{"formula": "trigonal Ti3VC2Sb2", "sg": "P3m1", "case": "(11-20) facet, 6.4 Å thick layer", "xc": "DFT-r2SCAN", "density of states N(E) averaged over approximately EF ± 0.2 eV [states/eV per atom]": 0.549}
{"formula": "Ca2HfPbO6", "sg": "P21/c", "case": "(010) surface, 5.8 Å film", "xc": "DFT-HSE06", "specific surface energy [J/m2]": 1.11}
{"formula": "trigonal Co2In3 intermetallic", "sg": "P-3m1", "case": "neutral In vacancy defect (11-fold site), periodic cell with 30 atoms", "xc": "DFT-r2SCAN", "remark": "doubtful: the cells may differ in a second way, such as a distortion that only some of them made, so their differences needn't come from the stated change", "density of states N(E) averaged over approximately EF ± 0.4 eV [states/eV per atom]": 0.578, "spin polarization ratio near the Fermi energy [%]": -49.99, "net spin magnetic moment per cell [μB]": 16.37, "largest local spin magnetic moment μ_spin [μB]": 1.885}
{"formula": "FeRh5Ga4", "sg": "P4/mmm", "xc": "r2SCAN+rVV10", "total magnetic moment per atom [Bohr magnetons per atom]": 0.43}